Calculations on O trapped at a vacancy of Ta in TiTaN2 [I41/amd] with RPBE on rescaled r2SCAN geometries (remark: not checked against measurements; the real crystal is probably full of vacancies, unlike this ideal one; the lone vacancy reconstructs, with one Ti atom moved from its own site to a site of Ta) yield a log₁₀ c$_v$ for 50% O trapping at 100 °C (c$_v$ in vacancies per host atom) of -13.2, a log₁₀ c$_v$ for 50% O trapping at 400 °C (c$_v$ in vacancies per host atom) of -7.5 and a log₁₀ c$_v$ for 50% O trapping at 800 °C (c$_v$ in vacancies per host atom) of -4.8.
With RPBE on rescaled r2SCAN geometries, we obtain for the V_Ti–O complex in Ti$_2$CN [I4$_1$/amd] (remark: not checked against measurements; the lowest interstitial has a host atom off its site, which may take a high barrier to reach; in the undisturbed crystal it would dissolve less, bind to vacancies much more strongly and perhaps move faster) a log₁₀ c$_v$ for 50% O trapping at 100 °C (c$_v$ in vacancies per host atom) of -53.6, a log₁₀ c$_v$ for 50% O trapping at 400 °C (c$_v$ in vacancies per host atom) of -29.7 and a log₁₀ c$_v$ for 50% O trapping at 800 °C (c$_v$ in vacancies per host atom) of -18.6.
Calculations on the V_Ta–O complex in TaSi$_2$ [P6$_2$22] with DFT (r2SCAN) (remark: not checked against measurements) yield a log₁₀ c$_v$ for 50% O trapping at 100 °C (c$_v$ in vacancies per host atom) of -24.9, a log₁₀ c$_v$ for 50% O trapping at 400 °C (c$_v$ in vacancies per host atom) of -14.1 and a log₁₀ c$_v$ for 50% O trapping at 800 °C (c$_v$ in vacancies per host atom) of -9.0.